{"compound": "double perovskite Ba2NiOsO6", "method": "r2SCAN+U", "O 2p PDOS per atom integrated over occupied states": 5.1, "centre of gravity of the occupied O 2p states with respect to the Fermi energy [eV]": -3.58}
{"compound": "Ti5Rh6Ga", "space_group": "Immm, no. 71", "method": "r²SCAN", "Ga 4p PDOS per atom integrated over occupied states": 2.4, "centre of gravity of the occupied Ga 4p states with respect to the Fermi energy [eV]": -3.84}
{"compound": "Li3AuO2", "space_group": "P4_2/mnm, no. 136", "method": "r²SCAN", "Au 5d PDOS per atom integrated over occupied states": 9.4, "Au 5d-band center vs. VBM (occupied states) [eV]": -2.77, "O 2p PDOS per atom integrated over occupied states": 5.3, "O 2p-band center vs. VBM (occupied states) [eV]": -2.33}
{"compound": "YSc2Mg2", "space_group": "Cmcm, no. 63", "method": "r²SCAN", "Y 4d PDOS per atom integrated over occupied states": 2.5, "centre of gravity of the occupied Y 4d states with respect to the Fermi energy [eV]": -1.10, "Sc 3d PDOS per atom integrated over occupied states": 1.9, "centre of gravity of the occupied Sc 3d states with respect to the Fermi energy [eV]": -0.85}
{"compound": "Ca2PdPtZn", "space_group": "Imm2, no. 44", "method": "r²SCAN", "Pd 4d PDOS per atom integrated over occupied states": 9.6, "centre of gravity of the occupied Pd 4d states with respect to the Fermi energy [eV]": -3.11, "Pt 5d PDOS per atom integrated over occupied states": 9.4, "centre of gravity of the occupied Pt 5d states with respect to the Fermi energy [eV]": -3.16, "Zn 3d PDOS per atom integrated over occupied states": 10, "centre of gravity of the occupied Zn 3d states with respect to the Fermi energy [eV]": -7.34}
{"compound": "PdCrO4", "space_group": "Cmcm, no. 63", "method": "r²SCAN", "Pd 4d PDOS per atom integrated over occupied states": 8.3, "Pd 4d-band center vs. VBM (occupied states) [eV]": -2.73, "Cr 3d PDOS per atom integrated over occupied states": 3.9, "Cr 3d-band center vs. VBM (occupied states) [eV]": -4.92, "O 2p PDOS per atom integrated over occupied states": 4.7, "O 2p-band center vs. VBM (occupied states) [eV]": -4.07}
{"compound": "Ir5In7", "space_group": "I4mm, no. 107", "method": "r²SCAN", "Ir 5d PDOS per atom integrated over occupied states": 8.1, "centre of gravity of the occupied Ir 5d states with respect to the Fermi energy [eV]": -2.43, "In 5s PDOS per atom integrated over occupied states": 1.1, "centre of gravity of the occupied In 5s states with respect to the Fermi energy [eV]": -5.77, "In 5p PDOS per atom integrated over occupied states": 1.9, "centre of gravity of the occupied In 5p states with respect to the Fermi energy [eV]": -3.46}
{"compound": "C14H8I2N4", "space_group": "P2_1/c, no. 14", "method": "r2SCAN+rVV10", "C 2p PDOS per atom integrated over occupied states": 2.6, "C 2p-band center vs. VBM (occupied states) [eV]": -4.93, "H 1s PDOS per atom integrated over occupied states": 0.7, "H 1s-band center vs. VBM (occupied states) [eV]": -6.39, "N 2p PDOS per atom integrated over occupied states": 3.5, "N 2p-band center vs. VBM (occupied states) [eV]": -3.97}
{"compound": "LiRh3Si2", "space_group": "P-3m1, no. 164", "method": "r²SCAN", "Rh 4d PDOS per atom integrated over occupied states": 8.5, "centre of gravity of the occupied Rh 4d states with respect to the Fermi energy [eV]": -3.79, "Si 3p PDOS per atom integrated over occupied states": 2.7, "centre of gravity of the occupied Si 3p states with respect to the Fermi energy [eV]": -5.34}
{"compound": "Ba2ZnPtO6", "space_group": "Fm-3m, no. 225", "method": "r²SCAN", "O 2p PDOS per atom integrated over occupied states": 5.1, "centre of gravity of the occupied O 2p states with respect to the Fermi energy [eV]": -2.58}
{"compound": "Mg2GaGe", "space_group": "Amm2, no. 38", "method": "r²SCAN", "Ga 4s PDOS per atom integrated over occupied states": 1.4, "centre of gravity of the occupied Ga 4s states with respect to the Fermi energy [eV]": -6.70, "Ga 4p PDOS per atom integrated over occupied states": 3.0, "centre of gravity of the occupied Ga 4p states with respect to the Fermi energy [eV]": -3.27, "Ge 4s PDOS per atom integrated over occupied states": 1.5, "centre of gravity of the occupied Ge 4s states with respect to the Fermi energy [eV]": -8.87}
{"compound": "Zr2Co2Al", "space_group": "Cmmm, no. 65", "method": "r²SCAN", "Zr 4d PDOS per atom integrated over occupied states": 3.1, "centre of gravity of the occupied Zr 4d states with respect to the Fermi energy [eV]": -2.13, "Co 3d PDOS per atom integrated over occupied states": 7.9, "centre of gravity of the occupied Co 3d states with respect to the Fermi energy [eV]": -1.87, "Al 3p PDOS per atom integrated over occupied states": 2.4, "centre of gravity of the occupied Al 3p states with respect to the Fermi energy [eV]": -2.43}
{"compound": "KGaSnTe3", "space_group": "Cmcm, no. 63", "method": "r2SCAN+rVV10", "K 3p PDOS per atom integrated over occupied states": 6.0, "centre of gravity of the occupied K 3p states with respect to the Fermi energy [eV]": -14.84, "Ga 4s PDOS per atom integrated over occupied states": 1.2, "centre of gravity of the occupied Ga 4s states with respect to the Fermi energy [eV]": -7.37, "Ga 4p PDOS per atom integrated over occupied states": 1.9, "Sn 5s PDOS per atom integrated over occupied states": 1.9}
{"compound": "Sr3Fe2NbO9", "space_group": "P-3m1, no. 164", "method": "r2SCAN+U", "Fe 3d PDOS per atom integrated over occupied states": 5.6, "centre of gravity of the occupied Fe 3d states with respect to the Fermi energy [eV]": -6.51, "Nb 4d PDOS per atom integrated over occupied states": 2.6, "centre of gravity of the occupied Nb 4d states with respect to the Fermi energy [eV]": -4.84, "O 2p PDOS per atom integrated over occupied states": 5.1, "centre of gravity of the occupied O 2p states with respect to the Fermi energy [eV]": -3.19}
{"compound": "Hf4C2TeS", "space_group": "P-6m2", "method": "r²SCAN", "Hf 5d PDOS per atom integrated over occupied states": 3.0, "centre of gravity of the occupied Hf 5d states with respect to the Fermi energy [eV]": -3.99, "C 2p PDOS per atom integrated over occupied states": 3.4, "centre of gravity of the occupied C 2p states with respect to the Fermi energy [eV]": -4.02, "Te 5s PDOS per atom integrated over occupied states": 1.6, "centre of gravity of the occupied Te 5s states with respect to the Fermi energy [eV]": -12.93}
{"compound": "Cu6NbVTe8", "space_group": "P-42m, no. 111", "method": "r2SCAN+rVV10", "Te 5s PDOS per atom integrated over occupied states": 1.8, "Te 5s-band center vs. VBM (occupied states) [eV]": -11.46, "Te 5p PDOS per atom integrated over occupied states": 4.5, "Te 5p-band center vs. VBM (occupied states) [eV]": -3.04}
{"compound": "Ca4Pu3RuN8", "space_group": "R-3m", "method": "r²SCAN", "N 2p PDOS per atom integrated over occupied states": 4.1, "centre of gravity of the occupied N 2p states with respect to the Fermi energy [eV]": -2.84}
{"compound": "Ba4ZnIn2", "space_group": "I4/mmm, no. 139", "method": "r²SCAN", "Ba 5p PDOS per atom integrated over occupied states": 6.0, "centre of gravity of the occupied Ba 5p states with respect to the Fermi energy [eV]": -14.20, "Zn 3d PDOS per atom integrated over occupied states": 10, "centre of gravity of the occupied Zn 3d states with respect to the Fermi energy [eV]": -7.18, "In 5s PDOS per atom integrated over occupied states": 1.7, "centre of gravity of the occupied In 5s states with respect to the Fermi energy [eV]": -4.93}
{"compound": "Zr2FeIr9", "space_group": "P4/mmm", "method": "r²SCAN", "Zr 4d PDOS per atom integrated over occupied states": 3.1, "centre of gravity of the occupied Zr 4d states with respect to the Fermi energy [eV]": -3.36, "Fe 3d PDOS per atom integrated over occupied states": 6.5, "centre of gravity of the occupied Fe 3d states with respect to the Fermi energy [eV]": -3.62, "Ir 5d PDOS per atom integrated over occupied states": 7.9, "centre of gravity of the occupied Ir 5d states with respect to the Fermi energy [eV]": -3.20}
{"compound": "In2Ti3S6", "space_group": "P-1", "method": "r²SCAN", "In 5s PDOS per atom integrated over occupied states": 1.7, "centre of gravity of the occupied In 5s states with respect to the Fermi energy [eV]": -4.06, "In 5p PDOS per atom integrated over occupied states": 1.1, "Ti 3d PDOS per atom integrated over occupied states": 2.7, "centre of gravity of the occupied Ti 3d states with respect to the Fermi energy [eV]": -3.24, "S 3p PDOS per atom integrated over occupied states": 4.7}
{"compound": "La2ScP3", "space_group": "P-3m1, no. 164", "method": "r²SCAN", "La 5d PDOS per atom integrated over occupied states": 2.0, "La 4f PDOS per atom integrated over occupied states": 0.2, "centre of gravity of the occupied La 4f states with respect to the Fermi energy [eV]": -1.34, "Sc 3d PDOS per atom integrated over occupied states": 1.6, "P 3p PDOS per atom integrated over occupied states": 4.0, "centre of gravity of the occupied P 3p states with respect to the Fermi energy [eV]": -1.83}
{"compound": "Co3RuAl4", "space_group": "P4/mmm, no. 123", "method": "r²SCAN", "Co 3d PDOS per atom integrated over occupied states": 8.1, "centre of gravity of the occupied Co 3d states with respect to the Fermi energy [eV]": -1.84, "Ru 4d PDOS per atom integrated over occupied states": 7.7, "centre of gravity of the occupied Ru 4d states with respect to the Fermi energy [eV]": -2.30, "Al 3p PDOS per atom integrated over occupied states": 2.2, "centre of gravity of the occupied Al 3p states with respect to the Fermi energy [eV]": -4.15}
{"compound": "MoFe6Al5", "space_group": "Cmmm, no. 65", "method": "r²SCAN", "Mo 4d PDOS per atom integrated over occupied states": 5.3, "centre of gravity of the occupied Mo 4d states with respect to the Fermi energy [eV]": -3.19, "Fe 3d PDOS per atom integrated over occupied states": 6.9, "centre of gravity of the occupied Fe 3d states with respect to the Fermi energy [eV]": -2.22, "Al 3p PDOS per atom integrated over occupied states": 2.4, "centre of gravity of the occupied Al 3p states with respect to the Fermi energy [eV]": -3.98}
{"compound": "Heusler ScPd2Ga", "method": "r²SCAN", "Ga 4p PDOS per atom integrated over occupied states": 2.5, "centre of gravity of the occupied Ga 4p states with respect to the Fermi energy [eV]": -3.10}
{"compound": "Ta4C2PS", "space_group": "P-6m2, no. 187", "method": "r²SCAN", "Ta 5d PDOS per atom integrated over occupied states": 3.9, "centre of gravity of the occupied Ta 5d states with respect to the Fermi energy [eV]": -4.49, "C 2p PDOS per atom integrated over occupied states": 3.3, "centre of gravity of the occupied C 2p states with respect to the Fermi energy [eV]": -5.55, "P 3p PDOS per atom integrated over occupied states": 3.7, "centre of gravity of the occupied P 3p states with respect to the Fermi energy [eV]": -4.65}
{"compound": "Ba2Pd4CuSb3", "space_group": "P-4m2, no. 115", "method": "r²SCAN", "Sb 5s PDOS per atom integrated over occupied states": 1.7, "centre of gravity of the occupied Sb 5s states with respect to the Fermi energy [eV]": -9.59, "Sb 5p PDOS per atom integrated over occupied states": 3.8, "centre of gravity of the occupied Sb 5p states with respect to the Fermi energy [eV]": -2.98}
{"compound": "WC-type MoP", "method": "r²SCAN", "Mo 4d PDOS per atom integrated over occupied states": 5.5, "centre of gravity of the occupied Mo 4d states with respect to the Fermi energy [eV]": -3.35, "P 3p PDOS per atom integrated over occupied states": 3.4, "centre of gravity of the occupied P 3p states with respect to the Fermi energy [eV]": -4.90}
{"compound": "C14H13NO4S", "space_group": "P-1, no. 2", "method": "r2SCAN+rVV10", "N 2p PDOS per atom integrated over occupied states": 4.0, "N 2p-band center vs. VBM (occupied states) [eV]": -5.03, "S 3p PDOS per atom integrated over occupied states": 1.5, "S 3p-band center vs. VBM (occupied states) [eV]": -7.28}
{"compound": "YbFe6Ge6", "space_group": "P6/mmm, no. 191", "method": "r²SCAN", "Yb 5d PDOS per atom integrated over occupied states": 2.6, "centre of gravity of the occupied Yb 5d states with respect to the Fermi energy [eV]": -4.52, "Yb 4f PDOS per atom integrated over occupied states": 13.6, "centre of gravity of the occupied Yb 4f states with respect to the Fermi energy [eV]": -0.43, "Fe 3d PDOS per atom integrated over occupied states": 6.8, "centre of gravity of the occupied Fe 3d states with respect to the Fermi energy [eV]": -2.86}
{"compound": "Rh2IrO6", "space_group": "Pnnm, no. 58", "method": "r²SCAN", "Rh 4d PDOS per atom integrated over occupied states": 7.1, "centre of gravity of the occupied Rh 4d states with respect to the Fermi energy [eV]": -3.10, "Ir 5d PDOS per atom integrated over occupied states": 6.5, "centre of gravity of the occupied Ir 5d states with respect to the Fermi energy [eV]": -3.82, "O 2p PDOS per atom integrated over occupied states": 4.8, "centre of gravity of the occupied O 2p states with respect to the Fermi energy [eV]": -4.65}
{"compound": "VZn2", "space_group": "I4/mmm, no. 139", "method": "r²SCAN", "V 3d PDOS per atom integrated over occupied states": 4.2, "centre of gravity of the occupied V 3d states with respect to the Fermi energy [eV]": -1.56, "Zn 3d PDOS per atom integrated over occupied states": 10, "centre of gravity of the occupied Zn 3d states with respect to the Fermi energy [eV]": -7.66}
{"compound": "La2CuIn3", "space_group": "Pmm2, no. 25", "method": "r²SCAN", "La 5d PDOS per atom integrated over occupied states": 2.1, "centre of gravity of the occupied La 5d states with respect to the Fermi energy [eV]": -1.92, "La 4f PDOS per atom integrated over occupied states": 0.1, "centre of gravity of the occupied La 4f states with respect to the Fermi energy [eV]": -1.32, "Cu 3d PDOS per atom integrated over occupied states": 9.7, "centre of gravity of the occupied Cu 3d states with respect to the Fermi energy [eV]": -2.90}